r2SCAN+rVV10 run on monoclinic Cd6Eu11Sb12 in C2/m finished: Eu 5d contribution to N(EF) in states per eV per Eu atom = 0.074, Eu 4f contribution to N(EF) in states per eV per Eu atom = 0.26, Cd 4d contribution to N(EF) in states per eV per Cd atom = 0.002, Sb 5s contribution to N(EF) in states per eV per Sb atom = 0.004, Sb 5p contribution to N(EF) in states per eV per Sb atom = 0.058
r²SCAN run on orthorhombic Sc5Te2 in Cmcm finished: Sc 3d contribution to N(EF) in states per eV per Sc atom = 0.96, Te 5s contribution to N(EF) in states per eV per Te atom = 0.006, Te 5p contribution to N(EF) in states per eV per Te atom = 0.041
r²SCAN run on monoclinic Ge4InNi2Sc4 in C2/m finished: Sc 3d contribution to N(EF) in states per eV per Sc atom = 0.36, Ni 3d contribution to N(EF) in states per eV per Ni atom = 0.36, In 5s contribution to N(EF) in states per eV per In atom = 0.009, In 5p contribution to N(EF) in states per eV per In atom = 0.098, Ge 4s contribution to N(EF) in states per eV per Ge atom = 0.006, Ge 4p contribution to N(EF) in states per eV per Ge atom = 0.14
r²SCAN run on Y2Pd9Sn in P4/mmm finished: Y 4d contribution to N(EF) in states per eV per Y atom = 0.36, Pd 4d contribution to N(EF) in states per eV per Pd atom = 0.16, Sn 5s contribution to N(EF) in states per eV per Sn atom = 0.085, Sn 5p contribution to N(EF) in states per eV per Sn atom = 0.41
r²SCAN run on orthorhombic GeLaSi in Immm finished: La 5d contribution to N(EF) in states per eV per La atom = 0.49, La 4f contribution to N(EF) in states per eV per La atom = 0.15, Ge 4s contribution to N(EF) in states per eV per Ge atom = 0.070, Ge 4p contribution to N(EF) in states per eV per Ge atom = 0.28, Si 3p contribution to N(EF) in states per eV per Si atom = 0.25
r²SCAN run on tetragonal Ba3Nb2O5S2 in I4/mmm finished: Ba 5d contribution to N(EF) in states per eV per Ba atom = 0.037, Nb 4d contribution to N(EF) in states per eV per Nb atom = 1.02, O 2p contribution to N(EF) in states per eV per O atom = 0.049, S 3p contribution to N(EF) in states per eV per S atom = 0.057
r²SCAN run on Ba3Pt4In2Ga2 in P-3m1 finished: Ba 5d contribution to N(EF) in states per eV per Ba atom = 0.47, Pt 5d contribution to N(EF) in states per eV per Pt atom = 0.21, In 5s contribution to N(EF) in states per eV per In atom = 0.059, In 5p contribution to N(EF) in states per eV per In atom = 0.43, Ga 4s contribution to N(EF) in states per eV per Ga atom = 0.064, Ga 4p contribution to N(EF) in states per eV per Ga atom = 0.90
r²SCAN run on cubic InPd in P213 finished: Pd 4d contribution to N(EF) in states per eV per Pd atom = 0.19, In 5s contribution to N(EF) in states per eV per In atom = 0.095, In 5p contribution to N(EF) in states per eV per In atom = 0.31
r²SCAN run on tetragonal Hf2Ru3Y in P4/mmm finished: Y 4d contribution to N(EF) in states per eV per Y atom = 0.23, Hf 5d contribution to N(EF) in states per eV per Hf atom = 0.18, Ru 4d contribution to N(EF) in states per eV per Ru atom = 0.22
r²SCAN run on monoclinic Au8In2Y in C2/m finished: Y 4d contribution to N(EF) in states per eV per Y atom = 0.47, Au 5d contribution to N(EF) in states per eV per Au atom = 0.072, In 5s contribution to N(EF) in states per eV per In atom = 0.15, In 5p contribution to N(EF) in states per eV per In atom = 0.29
r²SCAN run on tetragonal Nb5RhTa4 in P4/mmm finished: Ta 5d contribution to N(EF) in states per eV per Ta atom = 0.96, Nb 4d contribution to N(EF) in states per eV per Nb atom = 1.00, Rh 4d contribution to N(EF) in states per eV per Rh atom = 0.51
r²SCAN run on tetragonal HfInMg2 in P4/mmm finished: Hf 5d contribution to N(EF) in states per eV per Hf atom = 1.17, In 5s contribution to N(EF) in states per eV per In atom = 0.005, In 5p contribution to N(EF) in states per eV per In atom = 0.17